formula & symmetry & case & theory & remark & result \\
\hline
Al₃Ni₂ & #164 & V_Ni–Br complex, bromine with 7 Al in its first coordination shell & r²SCAN & - & Br Bader charge -1.17 e; Bader atomic volume of bromine 24.0 Å³ \\
hexagonal La₂O₃ with a bare (0001) surface & - & Br atom (bonded to 2 La of the surface; accepting an H bond from O) of reacted HBr (split into Br (on La) and H (on O)), 0.83 nm⁻² coverage & r2SCAN on r2SCAN+rVV10 geometries & other products may be lower; a little less sure, as it converged slowly & q_Bader(Br) with the core hole (hole charge included) 0.03 e; ΔN_Bader of the adsorbate (core-hole state minus ground state, overestimates charge transfer) 0.20 \\